Simulation summary

| crystal | space group | system | theory | ΔE vs. the undeformed cell [meV atom⁻¹] | applied uniaxial stress (σ > 0 for tension) [GPa] |
|---|---|---|---|---|---|
| wurtzite ZnTe | P63mc | -1.5% uniaxial strain along [11-20] | LDA | 1.466 | -1.131 |
| wurtzite zinc(II) oxide | P6_3mc | under uniaxial strain of +1% in the [1-100] direction, other dimensions fixed | r²SCAN | 0.770 | 2.085 |